DFT results

amorphous InGaZnO4 (cooled at 270 K/ps), O atom (neighbours Ga at 1.89 Å (which has 5 O), Ga at 1.92 Å (4 O), Zn at 1.93 Å (4 O); 3.53 Å from the defect) at interstitial H (charge -1; as H on metal; nearest metals Ga at 1.7 Å, Zn at 1.8 Å, Zn at 2.6 Å, In at 3.0 Å and Ga at 3.1 Å) by LAK on r²SCAN geometries (remark: such values missed their lab check; a learned potential made the glass; usually not the lowest form at this charge) -> quadrupole coupling C_Q of ¹⁷O 5.05 MHz, field-gradient asymmetry η 0.35